DFT results

monoclinic ZrO2 (P21/c), Ti on Zr's site next to interstitial O, charge +1, spin 1/2, about C1 symmetry, nucleus: Zr with 8 O at 2.10 to 2.37 Å, 2.2 Å from the atom with the most spin / DD-PBE0 on HSE06 geometries (remark: the isotropic part lacks core polarization) / ⁹¹Zr anisotropic hyperfine coupling constant b (A∥ = a + 2b): -0.24 MHz